* VCuSr<sub>2</sub>O<sub>3</sub>S (P4/nmm): r2SCAN volume 15 Å³/atom
* AgZn2GaSe4 (I-42m): r2SCAN+rVV10 volume 23 Å³/atom